TiAl3-type InPd3 was studied in optB88-vdW, where its density of states within about 0.2 eV of the Fermi level equals 0.413 states/eV per atom and its mean Fermi velocity equals 6.370 10⁵ m/s.